| Crystal | Space group | System | Method | Remark | Surface energy σ [J/m2] |
|---|---|---|---|---|---|
| Ag8PbMg25In6Te40 | P-4 | (111) surface | r²SCAN+rVV10 | may be polar | 0.50 |